Calculated properties

| compound | case | theory | remark | transition level above valence band of orthorhombic Hf0.5Zr0.5O2 (+1/0) [eV] | transition level above valence band of orthorhombic Hf0.5Zr0.5O2 (0/-1) [eV] |
|---|---|---|---|---|---|
| O vacancy with added F near the interface of orthorhombic Hf0.5Zr0.5O2(100) on amorphous SiO2 | within orthorhombic-phase Hf₀.₅Zr₀.₅O₂ at a distance of 0.7 Å from interface 1 | hybrid DFT (HSE06) | one site in one model; this method missed its lab check | 5.36 | 5.53 |